First-principles data

hexagonal Ga4SeS3 (P-6m2), germanium at the gallium position (GeGa) (site 4 of 4), 1 of 24 replaced by r2SCAN+D3(BJ) => unit-cell parameter a 3.633 angstrom, lattice parameter c 31.33 angstrom, average distance from the impurity site to the 4 nearest atoms 2.453 angstrom, relative change in mean atomic volume 0.412 %
3R-niobium(IV) selenide (R3m), sulfur at the selenium position (SSe) (site 1 of 2), 1 of 32 replaced by r2SCAN+D3(BJ) => unit-cell parameter a 3.454 angstrom, lattice parameter c 19.15 angstrom, average distance from the impurity site to the 3 nearest atoms 2.457 angstrom, relative change in mean atomic volume -0.200 %